## Lu2Ba2O4Te (P-1, no. 2)
PBE results
mass per unit volume: 6.70 g/cm^3
cohesive energy per atom: 5.90 eV per atom

## NiCoO2F (P-1)
r2SCAN+rVV10 results
mass per unit volume: 5.92 g/cm^3
signed distance to the hull of all other phases (positive above): 114 meV/atom
cohesive energy per atom: 4.80 eV per atom